1. Cu1 O1 [P42/mmc], neutral Cu monovacancy, biaxially strained by +1.5% in the (001) plane, supercell of 32 atoms, copper-rich: WC (remark: doubtful: it includes the strain energy of another functional's geometry) formation energy 1.8 eV
2. As1 Cd4 Cs2 Rb2 Sb3 [I4mm]: MACE-MPA-0 (machine-learned potential) shear modulus (Hill average) 9.23 GPa, Young's modulus (Hill average) 23.53 GPa, highest zone-centre vibration of the computed cell 132.7 cm⁻¹, energy of mixing from CsRbCd2Sb2 and CsRbCd2As2 in the P4mm structure 6.612 meV/atom, Poisson's ratio (Hill average) 0.274, longitudinal speed of sound in a polycrystal 2.421 km/s
3. Nb1 Pd4 Pt1 [Cmmm]: r2SCAN-L density of states within about 0.2 eV of the Fermi level 0.695 states/eV per atom
4. Ag6 Pt5 [C2/m]: HSE12 density of states within about 0.4 eV of the Fermi level 0.325 states/eV per atom
5. Mo2 Ti3, (0001) slab, approx. thickness: 9 Å, orientation: {111} (parent cubic basis), substitution: Mn for outermost Ti: HSE06 hybrid DFT work function 4.7 eV
6. IrCo3Ag3Cu [P-4m2], neutral Ir-on-Cu antisite, 32-atom cell: PBEsol+DMFT largest lasting moment of a d shell in the paramagnet 1.706 μB, largest instantaneous moment of a d shell 1.901 μB
7. Pt3 Ta1 Ti4 [Cmmm]: LAK (remark: doubtful: it includes the strain energy of another functional's geometry) energy of mixing from Ta5Pt3 and Ti5Pt3 in the Cmmm structure -0.496 meV/atom
8. Ge2 Si1 [P-3m1], (10-10) face, hydrogen-terminated film, 13.7 Å thick: r2SCAN meta-GGA ionization potential 4.6 eV
9. Cu3 Rh3 S8 [R-3m], neutral S monovacancy (next to 2 Cu and 2 Rh), supercell size: 28 atoms: DFT (PBEsol) density of states within about 0.4 eV of the Fermi level 0.553 states/eV per atom
10. Hf1 S6 Sn2, free-standing 2D crystal: TM ionization potential 7.0 eV
11. SrPtNiGa2 [P4/nmm], neutral Ni-on-Ga antisite (4-fold site), 30-atom cell: optB88-vdW density of states within about 0.4 eV of the Fermi level 0.554 states/eV per atom
12. Sc3AlTe6 [R-3]: r2SCAN meta-GGA volume 29 Å³/atom